Task: estimate the hybrid DFT (HSE06) result for interstitial O near SiO₂ on Si-strained Si₀.₅Ge₀.₅(001) (0.8 Å deep in Si₀.₅Ge₀.₅ from interface 2, bonded to 2 Si in the 0 charge state and to 2 Si in the -2 state) (remark: one site in one model).
Answer: spin-only total magnetic moment of the supercell, charge state 0 0.00 μ_B, d_min of the O atom (bond to Si, q = 0) 1.613 angstrom and q_IAO(O), charge state 0 -0.91 e

Task: estimate the hybrid DFT (HSE06) result for In on Al's site near the interface of Al2O3 on As-terminated In0.5Ga0.5As(001) (0.4 Å into the amorphous Al2O3 from interface 1, the upper As-terminated (001) face of In0.5Ga0.5As against Al2O3, at a site bonded to 4 O) (remark: one site in one model).
Answer: spin-only total magnetic moment of the supercell, charge state 0 0.00 μ_B, d_min of the In atom (bond to O, q = 0) 2.055 angstrom and q_IAO(In), charge state 0 0.96 e

Task: estimate the hybrid DFT (HSE06) result for an O vacancy with added NH near the interface of amorphous Al2O3 on ZnO(11-20) (0.5 Å into the amorphous Al2O3 from interface 1) (remark: one site in one model; the passivant doesn't stay bonded at the defect).
Answer: spin-only total magnetic moment of the supercell, charge state +1 1 μ_B and maximum on-site spin moment from Hirshfeld partitioning, on N, charge state +1 0.72 μ_B

Q: What does hybrid DFT (HSE06) give for Hf on Si's site near the interface of HfO2 on Si(001) (1.3 Å into the Si from interface 2, the lower (001) face of Si against HfO2, at a site bonded to 4 Si) (remark: one site in one model)?
A: The spin-only total magnetic moment of the supercell, charge state -1 is 1 μ_B, the d_min of the Hf atom (bond to O, q = -1) is 2.153 angstrom, the q_IAO(Hf), charge state -1 is 0.97 e and the maximum on-site spin moment from Hirshfeld partitioning, on Si, charge state -1 is 0.26 μ_B.

Task: estimate the hybrid DFT (HSE06) result for interstitial O near the interface of SiO₂ with the polar 4H-SiC faces, (0001) and (000-1) (0.6 Å into the amorphous SiO2 from interface 2, the C face, (000-1), of 4H-SiC against SiO2, bonded to 1 C + 2 Si at charge +2, bonded to 2 Si at charge -2) (remark: one site in one model).
Answer: spin-only total magnetic moment of the supercell, charge state 0 0.00 μ_B, d_min of the O atom (bond to C, q = 0) 1.451 angstrom and q_IAO(O), charge state 0 -0.68 e

Task: estimate the HSE06+D3(BJ) result for near-interface V_O, amorphous Al₂O₃ on 1L MoS₂ (distance to interface 2 = 6.3 Å, in a-Al₂O₃, Al coordination number 3) (remark: one site in one model).
Answer: spin-only total magnetic moment of the supercell, charge state +1 1 μ_B, minimum Al–Al distance across the vacancy (q = +1) 2.95 angstrom and maximum on-site spin moment from Hirshfeld partitioning, on Al, charge state +1 0.37 μ_B

Task: estimate the hybrid DFT (HSE06) result for N on O's site near the interface of SiO2 on the polar faces of GaN (0.7 Å into the amorphous SiO2 from interface 1, the Ga face, (0001), of GaN against SiO2, at a site bonded to 2 Ga + 1 Si) (remark: one site in one model).
Answer: spin-only total magnetic moment of the supercell, charge state 0 1 μ_B, d_min of the N atom (bond to Si, q = 0) 1.770 angstrom, q_IAO(N), charge state 0 -0.66 e and maximum on-site spin moment from Hirshfeld partitioning, on N, charge state 0 0.72 μ_B

Task: estimate the hybrid DFT (HSE06) result for nitrogen substituting for oxygen together with added hydrogen near the amorphous HfO₂/amorphous In₂O₃ interface (2.3 Å into the a-In₂O₃ from interface 1) (remark: one site in one model; the passivant doesn't stay bonded at the defect; its depth differs with its charge).
Answer: spin-only total magnetic moment of the supercell, charge state +1 1 μ_B and maximum on-site spin moment from Hirshfeld partitioning, on N, charge state +1 0.80 μ_B

Q: What does hybrid DFT (HSE06) give for an O vacancy with 2 neighboring O replaced by 2 N, near the a-ZrO₂/a-Al₂O₃ interface (0.1 Å into the a-Al₂O₃ from interface 1) (remark: one site in one model; involves a charge at which two N have bonded as N2 or its anion)?
A: The spin-only total magnetic moment of the supercell, charge state +4 is 0.00 μ_B.

Task: estimate the hybrid DFT (HSE06) result for interstitial Cl near the a-HfO₂/a-InGaZn₄O₇ interface (3.2 Å into the amorphous InGaZn4O7 from interface 2, bonded to 3 Hf + 1 In + 1 Zn at charge +3, bonded to 2 Zn at charge -1) (remark: one site in one model).
Answer: spin-only total magnetic moment of the supercell, charge state 0 1 μ_B, d_min of the Cl atom (bond to Zn, q = 0) 2.317 angstrom, q_IAO(Cl), charge state 0 -0.48 e and maximum on-site spin moment from Hirshfeld partitioning, on O, charge state 0 0.74 μ_B

Task: estimate the hybrid DFT (HSE06) result for a (V_N + 2H) defect near the interface of Si₃N₄ on the polar surfaces of Al₀.₂₅Ga₀.₇₅N (1.2 Å deep in a-Si₃N₄ beyond interface no. 1 (metal-polar Al₀.₂₅Ga₀.₇₅N(0001))) (remark: one site in one model).
Answer: spin-only total magnetic moment of the supercell, charge state 0 1 μ_B and maximum on-site spin moment from Hirshfeld partitioning, on Ga, charge state 0 0.35 μ_B

Q: What does HSE06-D3(BJ) on r2SCAN+rVV10 geometries give for one Se atom on free-standing graphene with a divacancy whose 4 rim atoms are replaced by N (at the transition state for passing through) (remark: the top is no saddle, but the path's highest minimum; the spin state depends on the k-mesh)?
A: The total magnetic moment is 0.00 μ_B.

Task: estimate the rev-vdW-DF2 on r2SCAN+rVV10 geometries result for an isolated Se atom on free-standing pristine single-layer 1H-WSe₂ (transition-state structure for through-plane transport) (remark: bonds of the sheet break open; new bonds form within the sheet; the top is a crossing of two spin states, not a saddle; changing places with one of the sheet's atoms may be far easier).
Answer: total magnetic moment 2 μ_B

Q: What does hybrid DFT (HSE06) give for a Si vacancy close to the interface of a Si₀.₅Ge₀.₅ epilayer pseudomorphically strained to Si(001) (7.5 Å from interface 1 into the Si, bonded to 4 Si atoms) (remark: one site in one model)?
A: The spin-only total magnetic moment of the supercell, charge state -2 is 0.00 μ_B and the minimum Si–Si distance across the vacancy (q = -2) is 2.62 angstrom.

Q: What does hybrid DFT (HSE06) give for a missing Si atom close to the Si₃N₄/Si(001) heterointerface (9.3 Å from interface 1 into the Si, bonded to 4 Si atoms) (remark: one site in one model; the defect moves or rebonds away from this site; the carrier is trapped on other atoms nearby)?
A: The spin-only total magnetic moment of the supercell, charge state -2 is 0.00 μ_B and the minimum Si–Si distance across the vacancy (q = -2) is 2.48 angstrom.

Task: estimate the hybrid DFT (HSE06) result for an O vacancy near the amorphous SiO₂/β-Ga₂O₃(-201) interface (β-Ga₂O₃ side of interface 1, 2.9 Å deep, site bound to 4 Ga atoms) (remark: one site in one model).
Answer: spin-only total magnetic moment of the supercell, charge state +2 0.00 μ_B and minimum Ga–Ga distance across the vacancy (q = +2) 3.33 angstrom

Task: estimate the hybrid DFT (HSE06) result for interstitial H near the Al₂O₃/In-terminated InP(001) interface (1.7 Å into the InP from interface 2, the lower cation-terminated (001) face of InP against Al2O3, bonded to 1 P at charge +1, bonded to 1 P at charge -1) (remark: one site in one model).
Answer: spin-only total magnetic moment of the supercell, charge state +1 0.00 μ_B, d_min of the H atom (bond to P, q = +1) 1.408 angstrom and q_IAO(H), charge state +1 0.00 e

Q: What does hybrid DFT (HSE06) give for interstitial H near the interface of SiO2 on relaxed Si0.25Ge0.75(001) (8.6 Å from interface 1 toward the Si₀.₂₅Ge₀.₇₅ bulk, bonded to 1 Ge and 1 Si when q = +1, to 1 Si when q = -1) (remark: one site in one model)?
A: The spin-only total magnetic moment of the supercell, charge state -1 is 0.00 μ_B, the d_min of the H atom (bond to Si, q = -1) is 1.585 angstrom and the q_IAO(H), charge state -1 is -0.20 e.

Task: estimate the hybrid DFT (HSE06) result for Se-decorated O vacancy near the interface of amorphous Al₂O₃ on amorphous InGaZnO₄ (0.2 Å into the a-InGaZnO₄ from interface 1) (remark: one site in one model).
Answer: spin-only total magnetic moment of the supercell, charge state +1 1 μ_B, d_min of the Se atom (bond to Ga, q = +1) 2.356 angstrom, q_IAO(Se), charge state +1 -0.13 e and maximum on-site spin moment from Hirshfeld partitioning, on Se, charge state +1 0.52 μ_B

Q: What does hybrid DFT (HSE06) give for Mo on W's site in free-standing monolayer WS2 (2H) under 2% biaxial compression (remark: such sites, shapes and spins missed their lab check)?
A: The overall spin moment when the charge is 0 is 0.0 μ_B, the d(Mo–S) to the nearest neighbour at q = 0 is 2.38 angstrom, the Bader partial charge on the Mo atom, cell charge 0 is 1.25 e, the overall spin moment when the charge is -1 is 1 μ_B, the d(Mo–S) to the nearest neighbour at q = -1 is 2.37 angstrom and the Bader partial charge on the Mo atom, cell charge -1 is 1.23 e.

Task: estimate the hybrid DFT (HSE06) result for Ta on Hf's site near the interface of amorphous HfO2 on amorphous SiO2 (0.1 Å into the amorphous HfO2 from interface 2, at a site bonded to 7 O) (remark: one site in one model).
Answer: spin-only total magnetic moment of the supercell, charge state 0 1 μ_B, d_min of the Ta atom (bond to O, q = 0) 1.910 angstrom, q_IAO(Ta), charge state 0 1.62 e and maximum on-site spin moment from Hirshfeld partitioning, on Ta, charge state 0 0.78 μ_B

Task: estimate the hybrid DFT (HSE06) result for interstitial H in the HfO₂/Ge(001) interface region (3.8 Å into the amorphous HfO2 from interface 1, the upper (001) face of Ge against HfO2, bonded to 1 O at charge +1, bonded to 3 Hf at charge -1) (remark: one site in one model; its depth differs with its charge).
Answer: spin-only total magnetic moment of the supercell, charge state +1 0.00 μ_B, d_min of the H atom (bond to O, q = +1) 0.964 angstrom and q_IAO(H), charge state +1 0.38 e

Q: What does hybrid DFT (HSE06) give for carbon substituting for oxygen together with added hydrogen near the amorphous Al₂O₃/amorphous InGaZn₄O₇ interface (6.6 Å into the a-InGaZn₄O₇ from interface 1) (remark: one site in one model; the passivant doesn't stay bonded at the defect)?
A: The spin-only total magnetic moment of the supercell, charge state +2 is 1 μ_B and the maximum on-site spin moment from Hirshfeld partitioning, on C, charge state +2 is 0.45 μ_B.

Task: estimate the hybrid DFT (HSE06) result for interstitial H in the Si₂N₂O/Si(001) interface region (distance to interface 1 = 0.8 Å, in a-Si₂N₂O, CN(Si) = 1 at q = +1, CN(Si) = 1 at q = -1) (remark: one site in one model).
Answer: spin-only total magnetic moment of the supercell, charge state -1 0.00 μ_B, d_min of the H atom (bond to Si, q = -1) 1.486 angstrom and q_IAO(H), charge state -1 -0.22 e